* Ba2Bi2O2Se3 (space group C2/m), (20-1) surface, ending in Se over Bi: r2SCAN+rVV10 mean of the two principal surface stresses (tension positive) -0.2 N/m
* K3NbS4 (space group Pnma), (001) surface, ending in S over 2 K: r2SCAN+rVV10 mean of the two principal surface stresses (tension positive) 0.3 N/m
* triclinic CuSb<sub>6</sub>O<sub>16</sub>S<sub>2</sub> (space group P-1), (001) surface, outermost layer O, subsurface O and S: r2SCAN+rVV10 mean of the two principal surface stresses (tension positive) 0.1 N/m
* orthorhombic InMgCa<sub>3</sub> (space group Cmcm), (001) surface, outermost layer InMgCa3, subsurface InMgCa3: r2SCAN mean of the two principal surface stresses (tension positive) 0.5 N/m
* orthorhombic Al<sub>5</sub>ZnV<sub>6</sub> (space group Immm), (001) surface, outermost layer V<sub>2</sub>Al, subsurface Al: r2SCAN mean of the two principal surface stresses (tension positive) 2.4 N/m
* orthorhombic AlPdSm (space group Pnma), (100) surface, outermost layer Sm, subsurface Al: r2SCAN mean of the two principal surface stresses (tension positive) 1.4 N/m
* hexagonal InSc<sub>2</sub>Se (space group P6<sub>3</sub>/mmc), (0001) surface, outermost layer a half layer of Se, subsurface Sc: r2SCAN mean of the two principal surface stresses (tension positive) 0.9 N/m
* tetragonal Ru<sub>2</sub>LaP<sub>2</sub> (space group I4/mmm), (103) surface, outermost layer Ru, subsurface P: r2SCAN mean of the two principal surface stresses (tension positive) 1.5 N/m
* Mg2AuAl (space group P63/mmc), (10-11) surface, ending in Mg over MgAl: r2SCAN mean of the two principal surface stresses (tension positive) 1.1 N/m
* cubic Mg<sub>3</sub>Gd (space group Fm-3m), (110) surface, outermost layer Mg3Gd, subsurface Mg3Gd: r2SCAN mean of the two principal surface stresses (tension positive) 0.7 N/m
* Sc6FeTe2 (space group P-62m), (10-10) surface, ending in Sc over Te: r2SCAN mean of the two principal surface stresses (tension positive) 0.2 N/m
* monoclinic Ta<sub>5</sub>Se<sub>8</sub> (space group C2/m), (20-1) surface, outermost layer a half layer of Ta, subsurface Se: r2SCAN mean of the two principal surface stresses (tension positive) -0.6 N/m
* orthorhombic Sn<sub>3</sub>Ni<sub>4</sub>Sb (space group Pmm2), (010) surface, outermost layer a half layer of SnSb, subsurface 2 Ni: r2SCAN mean of the two principal surface stresses (tension positive) 0.4 N/m
* BiCuMgS3 (space group P21/m), (10-1) surface, ending in Bi over S: r2SCAN mean of the two principal surface stresses (tension positive) -1.0 N/m
* monoclinic BiAsTe<sub>3</sub> (space group P2<sub>1</sub>/m), (10-2) surface, outermost layer Te, subsurface BiTe, As and Te: r2SCAN+rVV10 mean of the two principal surface stresses (tension positive) 0.3 N/m
* NiRh4Al3 (space group P4/mmm), (101) surface, ending in half a plane of Al over 2 Rh: r2SCAN mean of the two principal surface stresses (tension positive) 1.5 N/m
* tetragonal Rb<sub>2</sub>CdCl<sub>4</sub> (rubidium tetrachlorocadmate) (space group I4/mmm), (001) surface, outermost layer Cl, subsurface Rb: r2SCAN+rVV10 mean of the two principal surface stresses (tension positive) 0.1 N/m
* orthorhombic ScGe<sub>2</sub> (scandium digermanide) (space group Cmcm), (001) surface, outermost layer a half layer of ScGe<sub>2</sub>, subsurface ScGe<sub>2</sub>: r2SCAN mean of the two principal surface stresses (tension positive) 1.4 N/m
* cubic perovskite MoBaO<sub>3</sub>, (111) surface, outermost layer a half layer of Mo, subsurface BaO<sub>3</sub>: r2SCAN mean of the two principal surface stresses (tension positive) -0.8 N/m
* fluorite-type PtGa2 (space group Fm-3m), (100) surface, ending in half a plane of Pt over 2 Ga: r2SCAN mean of the two principal surface stresses (tension positive) 0.7 N/m
* MgNi2Sn (space group Fm-3m), (110) surface, ending in MgNi2Sn over MgNi2Sn: r2SCAN mean of the two principal surface stresses (tension positive) 2.3 N/m
* orthorhombic BaTe<sub>2</sub>O<sub>6</sub> (space group Cmcm), (110) surface, outermost layer O (out of BaO), subsurface Te, 2 O, Ba (out of BaO) and 2 O: r2SCAN mean of the two principal surface stresses (tension positive) 1.1 N/m
* cubic RbAu (rubidium auride) (space group Pm-3m), (211) surface, outermost layer RbAu, subsurface RbAu: r2SCAN mean of the two principal surface stresses (tension positive) 0.1 N/m
* MoGe2 (space group Pnma), (001) surface, ending in Ge over Ge and Mo: r2SCAN mean of the two principal surface stresses (tension positive) 4.3 N/m
* orthorhombic ZnPtSr (space group Pnma), (001) surface, outermost layer Sr, subsurface Pt: r2SCAN mean of the two principal surface stresses (tension positive) 0.9 N/m
* Bi3RhO7 (space group C2221), (110) surface, ending in 2 Bi over 2 O: r2SCAN mean of the two principal surface stresses (tension positive) 1.1 N/m
* titanite-type CaGe<sub>2</sub>O<sub>5</sub> (space group C2/c), (10-1) surface, outermost layer a half layer of GeO<sub>2</sub>, subsurface O: r2SCAN mean of the two principal surface stresses (tension positive) 0.0 N/m
* FeCo3Ga2 (space group P4/mmm), (001) surface, ending in half a plane of Co over Ga, Co and Fe: r2SCAN mean of the two principal surface stresses (tension positive) 0.8 N/m
* YAgSi (space group P-62m), (10-10) surface, ending in half a plane of YAgSi over Ag: r2SCAN mean of the two principal surface stresses (tension positive) 0.3 N/m
* tetragonal PdAg<sub>2</sub>F<sub>4</sub> (space group I4/mmm), (213) surface, outermost layer F (out of AgF<sub>2</sub>), subsurface AgF (out of AgF<sub>2</sub>) and Pd: r2SCAN mean of the two principal surface stresses (tension positive) 0.4 N/m
* tetragonal Al<sub>4</sub>Rh<sub>5</sub>Mn (space group P4/mmm), (110) surface, outermost layer Al4Rh5Mn, subsurface Al4Rh5Mn: r2SCAN mean of the two principal surface stresses (tension positive) 2.8 N/m
* IO2F (space group P212121), (001) surface, ending in O over F: r2SCAN+rVV10 mean of the two principal surface stresses (tension positive) 0.0 N/m